atomic F adsorbed on α-cristobalite SiO2(101) with 4.9 Cl per nm², coverage 0.61 per nm², reacted: on 1 Si, Cl came loose from the slab, and in the surface 1 Si-Cl bond opened / r²SCAN+rVV10 (remark: not checked against measurements; other products may be lower) / reactive adsorption energy from the gas (negative if exothermic) -2.34 eV
a-InGaZnO4 (low density, 5.53 g/cc), random O atom, pristine structure / LAK with a full core hole on r²SCAN geometries (remark: such values missed their lab check; a learned potential made the glass) / onset of the O K-edge absorption (where the cross-section reaches 0.25 Mb, with 1 eV broadening, calibrated to ZnO's measured peak, mean over the 3 sites where it's bonded to 2 In and 2 Zn) 531.53 eV / onset of the O K-edge absorption (where the cross-section reaches 0.25 Mb, with 1 eV broadening, calibrated to ZnO's measured peak, mean over the 8 sites where it's bonded to 1 In, 1 Ga and 1 Zn) 531.66 eV / onset of the O K-edge absorption (where the cross-section reaches 0.25 Mb, with 1 eV broadening, calibrated to ZnO's measured peak, mean over the 3 sites where it's bonded to 1 In, 1 Ga and 2 Zn) 532.33 eV / centroid of the O K-edge absorption (over 528 to 548 eV, with 1 eV broadening, calibrated to ZnO's measured peak, mean over 32 sites) 538.48 eV / centroid of the O K-edge absorption (over 528 to 548 eV, with 1 eV broadening, calibrated to ZnO's measured peak, lowest of 32 sites) 538.07 eV / centroid of the O K-edge absorption (over 528 to 548 eV, with 1 eV broadening, calibrated to ZnO's measured peak, highest of 32 sites) 538.79 eV